Simulation summary

compound  symmetry  method  result  experiment
Li2CoAlO4  P4122  r2SCAN+U  volume 7.9 Å³/atom  -
Sr2NiTeO6  I4/m  DFT (r2SCAN)  mass per unit volume 6.15 g/cm³; formation energy with respect to competing phases -35 meV atom⁻¹; energy of cohesion 4.89 eV atom⁻¹  Sr2NiTeO6 (monoclinic distorted perovskite, C2/m): density 6.15 g/cm³ (X-ray density, X-ray diffraction)
HgFe2S4  I-42m, no. 121  DFT (r2SCAN)  mass per unit volume 4.73 g/cm³; formation energy with respect to competing phases 50 meV atom⁻¹; energy of cohesion 3.49 eV atom⁻¹  -
monoclinic TaNi3  -  DFT-PBE  mass per unit volume 11.97 g/cm³; formation energy with respect to competing phases 2 meV atom⁻¹; energy of cohesion 5.97 eV atom⁻¹; total density of states (TDOS) at E_F 0.49 per eV per atom  -